First-principles data

optB88-vdW//rev-vdW-DF2 gives the elementary step *Al(N(CH3)2)3Br → *Al(N(CH3)2)3 + *Br over the Al-terminated Al3Ta (110) facet (remark: this method puts whole depositions too far uphill) an energy of reaction with all species adsorbed separately of -0.36 eV.
harmonic transition-state theory on rev-vdW-DF2 gives CH3N* → CH3* + N* on Al/Co-terminated CoAl(110) (remark: this method missed its lab check on barriers) a log₁₀ of the forward rate constant kf (s⁻¹) at 200 °C of -3.8, a log₁₀ of the forward rate constant kf (s⁻¹) at 300 °C of -0.8, a log₁₀ of the forward rate constant kf (s⁻¹) at 400 °C of 1.4 and a log10(k_rev/s⁻¹) at 300 °C, per site at unit coverages of -2.0.
ωB97X-D3(BJ) predicts that gaseous RhH(PF3)2⁺ (doublet, cation of: hydridobis(trifluorophosphine)rhodium) has a Hirshfeld charge on Rh of 0.40 e, a Hirshfeld charge on H of 0.00 e, a Hirshfeld charge on each trifluorophosphine ligand of 0.30 e, a Hirshfeld spin on Rh of 0.97, a Hirshfeld spin on H of 0.00 and a Hirshfeld spin population on each trifluorophosphine ligand of 0.02.
r2SCAN+rVV10 gives a 4-atom Ta cluster on monolayer MoS2 (unreacted with the surface) (remark: this method missed its lab check; rests on an intact structure that is metastable against reacting with the surface) an energy of the heaped or upright form less the flat-lying form of -1.41 eV.
r2SCAN+rVV10 predicts that the band of the bend of OH bonded to Si (the 4th highest in wavenumber of 4 such; 4 modes per cell) at the reacting site before the step O-H* + HfCl4 → O-HfCl3* + HCl on amorphous SiO2 with a surface OH density of 4.1 nm⁻² (1.5 nm² surface cell) (remark: such values missed their lab check in r2SCAN+rVV10; one small patch, and a learned potential made the glass) has a lowest harmonic frequency in the band of 846 cm-1 and a maximum harmonic wavenumber among the band's modes of 920 cm-1.
HISS predicts that a Nb dopant on a Si site (Nb_Si) in β-Si3N4 (space group P63/m, #176) (total magnetic moment 1 μB for q = 0 and 2 μB for q = -1) (remark: this method missed its lab check) has a (0/-1) CTL above the VBM of 4.34 eV and a (0/-1) CTL below the CBM of 2.29 eV.
rev-vdW-DF2//r2SCAN+rVV10 gives Br/Cu(100) with 3.9 Br atoms nm⁻² adsorbed on the originally clean surface (1.01 nm² supercell) (remark: r2SCAN+rVV10 missed its lab check on level shifts) a work function of 4.89 eV and a work function shift with respect to the unmodified surface of 0.13 eV.
r2SCAN+rVV10//rev-vdW-DF2 predicts that the reaction Al(CH3)F* → AlF* + CH3* on Rh(111) (remark: the same calculation in rev-vdW-DF2 missed its lab check; the slab's lower magnetic state isn't used) has a reaction barrier measured from the adsorbed reactant of 0.02 eV.
RPBE//rev-vdW-DF2 gives the reaction NiCp2* → Ni(cyclo[CCHCHCHCH])(Cp)* + H* on Ni/Si-terminated NiSi(111) precovered with 1.3 (Cp) per nm² (supercell area of 1.54 nm²) a reaction barrier measured from the adsorbed reactant of 0.93 eV and a change in transition-state energy from the clean surface, with both energies relative to the gas of 0.16 eV.
r2SCAN predicts that t-phase HfO2 (P42/nmc) with 6.25% Mg (cation-site basis) and 3.12% compensating O vacancies (O-site basis) (fully relaxed, single Hf30Mg2O62 SQS) (remark: not checked against measurements; the tetragonal cell is distorted, and is tetragonal only on average) has a one third of the trace of the optical dielectric tensor of 4.58.
ωB97M-V/C-PCM//B3LYP-D4 gives the aqueous cleavage of the Sn-O bond of Sn(OH)3-OSn(OH)2CH3 (a cluster model of a tin-oxo resist) by water (extra explicit H2O: 3, medium: pure water, reaction: hydrolysis) (remark: this method missed its lab check; includes the metal's uptake of water; the metal may hold too few waters; forms with a further bridge, which can be much lower, were left out) a ΔGRC relative to isolated reactants (T = 25 °C) of -53.8 kJ mol⁻¹, a free energy change from the separate reactants to the Sn-O bond-breaking transition state at 25 °C of -13.8 kJ mol⁻¹ and a Gibbs energy ΔG of the post-reactive complex relative to the reactants at infinite separation (25 °C) of -14.8 kJ mol⁻¹.
RPBE on rescaled rev-vdW-DF2 geometries predicts that C_Ir in IrSi(011) (Si-terminated, site depth 0.6 Å) (lattice parameters b < a < c, C moves off the lattice site on relaxation) (remark: the same calculation in rev-vdW-DF2 missed its lab check on pure metals) has an energy cost of replacing one iridium atom by carbon, relative to gaseous CH4 less 2 H2 and to solid iridium of 4.29 eV.
r2SCAN-D4//PBE0-D3(BJ) predicts that the gas-phase reaction GeCl3(NEtMe) → GeCl2(NEtMe) + Cl has a BDE_298 of 350.2 kJ mol⁻¹.
transition-state theory on ωB97M-V//PBE0-D3(BJ) gives the gas-phase reaction Hf(iBu)(OMe)3 → HfH(OMe)3 + Me2C=CH2 (remark: not checked against measurements) a lg(k∞/s⁻¹) at T = 200 °C of -1.9, a lg(k∞/s⁻¹) at T = 300 °C of 0.7 and a lg(k∞/s⁻¹) at T = 400 °C of 2.6.
r2SCAN+rVV10 gives a free-standing (111) slab of monoclinic (P21/c) Hf0.5Zr0.5O2 with 5 cation layers (3 H2O adsorbed on each side of the slab per 49 Å² cell, alternating Hf and Zr cation planes) (remark: not checked against measurements; sensitive to the arrangement of H) an expansion (+) or contraction (−) of the 1–2 cation layer spacing relative to bulk (numbering starts at the face with the higher vacuum level) of 0.3 %, an expansion (+) or contraction (−) of the 2–3 cation layer spacing relative to bulk (numbering starts at the face with the higher vacuum level) of 0.2 %, an expansion (+) or contraction (−) of the 3–4 cation layer spacing relative to bulk (numbering starts at the face with the higher vacuum level) of 0.1 % and an expansion (+) or contraction (−) of the 4–5 cation layer spacing relative to bulk (numbering starts at the face with the higher vacuum level) of 0.4 %.
r2SCAN gives a suspended (112)-oriented film, 0.67 nm in thickness, of TaAs (space group I41md, #109) (asymmetric slab of 6 atomic layers, Ta-terminated top surface, T = 300 K, transport along [11-1]) (remark: not checked against measurements; magnetic here, unlike the bulk, perhaps spuriously; functionals differ widely on its moments; very sensitive to the Fermi level) a ballistic conductance per unit width of 1.08 G₀/nm, a Sharvin conductance per unit cross section GSh/A of 0.124 ×10¹⁵ S/m², a ballistic conductance per unit area relative to bulk of 5.06, a conductivity normalised by its bulk value at the same constant τ of 2.03 and a majority-spin fraction of the ballistic conductance of 47 %.
r2SCAN gives an O atom (neighbours Ga at 1.85 Å (which has 5 O), In at 2.13 Å (5 O), In at 2.20 Å (5 O), In at 2.21 Å (6 O); 2.43 Å from the defect) at interstitial H (charge -1; as H on metal; nearest metals In at 2.0 Å, In at 2.0 Å, In at 2.5 Å, In at 3.0 Å and Zn at 3.1 Å) in amorphous In-Ga-Zn-O (In:Ga:Zn = 10:1:1) (remark: not checked against measurements; a learned potential made the glass; usually not the lowest form at this charge; without the cell's charged background, about 0.2 eV higher per unit of positive charge; with the core hole its sign may differ) a ΔEB(O 1s, initial state) with respect to the pristine-film O average of -0.20 eV and an initial-state contribution to the O 1s binding energy shift, referenced to the same atom with no defect present of -0.42 eV.
harmonic transition-state theory on RPBE//rev-vdW-DF2 gives SiH3SiH2SiH2(a) → SiH2SiH2(a) + SiH3(a) on the (110) face of CsCl-prototype RuSi terminated by both Ru and Si (remark: an adsorbate has partly split; the saddle has no imaginary mode on a rigid slab; an earlier saddle may be higher; further bonds break past the saddle) a log₁₀ of the forward rate constant kf (s⁻¹) at 200 °C of 0.3, a log₁₀ of the forward rate constant kf (s⁻¹) at 300 °C of 2.4 and a log₁₀ of the forward rate constant kf (s⁻¹) at 400 °C of 3.8.
LDA gives 5-layer WSe2 with AbA BcB AbA CaC AbA stacking (anion positions in capital letters, lowest atomic plane first) (remark: not checked against measurements) a van der Waals gap between the facing atomic planes of layers 1 and 2 from the bottom of 3.078 Å, a van der Waals gap between the facing atomic planes of layers 2 and 3 from the bottom of 3.085 Å, a van der Waals gap between the facing atomic planes of layers 3 and 4 from the bottom of 3.088 Å and a van der Waals gap between the facing atomic planes of layers 4 and 5 from the bottom of 3.081 Å.
r2SCAN+rVV10 on rev-vdW-DF2 geometries predicts that one Ir atom on substrate-free monolayer 1H-TaS2 with one vacant Ta site (remark: not checked against measurements; a trap on the path costs more to leave; leaving the opening costs more; noisy, as this method makes the sheet falsely magnetic) has a through-sheet diffusion barrier from where the atom lands of 0.02 eV.
CCSD(T)//ωB97X-D3(BJ) gives gaseous Sc(SH) (name: (sulfanyl)scandium) (remark: not checked against measurements; a ground state's spin is unsure) a vertical ionization potential of 6.49 eV, an adiabatic ionization energy of 6.50 eV, an EA (vertical) of 1.03 eV and an adiabatic electron affinity (AEA) of 1.13 eV.
r2SCAN+rVV10//rev-vdW-DF2 predicts that the bond scission step SiH2Cl2* → SiHCl2* + H* on the Co/Si-terminated (100) facet of CoSi at an initial coverage of 8.5 Cl* per nm² (supercell area of 1.17 nm²) (remark: not checked against measurements; the surface itself rearranges; it may split as it lands; the energy of spin polarization is rev-vdW-DF2's; the layer rearranges into a higher form than its reference, and a lower one may exist; the products may have a lower form, or attract; the slab's lower magnetic state isn't used) has an energy of reaction with all species adsorbed separately of 1.06 eV.
r2SCAN predicts that an O atom (bonded to 2 Ga; 3.07 Å from the defect) at an O vacancy holding one H (charge +1; as H on metal; the missing O was bonded to 4 Ga; nearest metals Ga at 1.8 Å, Ga at 2.1 Å, Ga at 2.2 Å, Ga at 2.3 Å and Ga at 3.4 Å) in glassy Ga2O3 (remark: such values missed their lab check; a learned potential made the glass) has a ¹⁷O C_Q of 4.76 MHz and a η (EFG) of 0.89.
PBEsol on r2SCAN geometries gives one impact of a neutral 6.8 eV Xe atom on clean (111) surface of platinum (snapshot at maximum force on the projectile, 30° off normal, 0 K slab, initial line of flight 0.97 and 1.60 Å from two outermost-layer Pt atoms) (remark: not checked against measurements; one trajectory, not a mean) an E_pot relative to the resting slab plus the isolated projectile of 3.17 eV.